Compound  Case  Functional  Remark  ¹⁷O quadrupole coupling constant (C_Q) [MHz]
a-InGaZnO4  O atom (bonded to 2 In and 2 Ga; 3.56 Å from the defect) at an O vacancy (charge +2; the missing O was bonded to 1 In, 1 Ga and 1 Zn; nearest metals In at 2.1 Å, Zn at 2.2 Å, Ga at 2.4 Å, Zn at 2.9 Å and Zn at 3.0 Å)  HSE06 on r2SCAN geometries  such values missed their lab check; a learned potential made the glass  -3.49